Computed values

Crystal, Space group, Case, Theory, Remark, Result
Zr6GeBi2, P-6, -, r2SCAN, -, density of states within about 0.4 eV of the Fermi energy 0.628 states/eV per atom; energy relative to the P-62m ordering with 50% unlike pairs 102.3 meV atom⁻¹
InAlO3, R3c, -, r2SCAN, -, D_calc 6.193 g/cm3; mean nearest-neighbour (NN) spacing 1.930 Å; unit-cell parameter a 5.145 Å; c-axis length 13.32 Å; mean bond length between the In site and its 6 nearest neighbours 2.195 Å
Nb4Au3, P6/mmm, -, PET-MAD-S 1.6 (machine-learned potential), -, lowest ω_opt(Γ) (< 0 if imaginary) 54.36 1/cm
Cd2Be2SeTe3, P3m1, -, PBEsol, -, directionally averaged hole effective mass (harmonic mean) 0.268 m₀; Hill shear modulus 20.10 GPa; E_VRH 53.00 GPa; c11 67.71 GPa; c12 35.03 GPa
Ti3Au2In, P4/mmm, at 8 GPa, PET-OMat-S (machine-learned potential), -, V/N 16.8 Å3/atom
ordered CsRu2As1.5P0.5, Amm2, -, N12, -, density of states within about 0.2 eV of the Fermi energy 0.564 states/eV per atom
Ti5Ir, C2/m, -, PET-MAD-S 1.6 (machine-learned potential), -, Hill shear modulus 58.39 GPa; E_VRH 152.0 GPa; Poisson's ratio νH in the Hill approximation 0.301; longitudinal wave velocity of the polycrystalline aggregate 5.307 km s⁻¹; vt (polycrystal) 2.830 km s⁻¹; ΘD (elastic) 370.6 K
C2H18CdN2O12S2, P-1, at 1 GPa, rVV10, doubtful: the cell isn't fully relaxed, directionally averaged hole effective mass (harmonic mean) 3.961 m₀
Sr6AlInO2, Fm-3m, +1.5% biaxial strain in the (001) plane, PBEsol, -, V/N 27.4 Å3/atom
LiSbSe2, R-3m, -, vdW-DF3-opt1, -, calculated smallest direct gap 0.628 eV
CrVNbN3, I4mm, on the lattice of CrTiNbN3, r2SCAN, -, net spin moment 0.71 μB/atom
CaRhAs, P213, at 4 GPa, r2SCAN, -, calculated E_gap 0.00 eV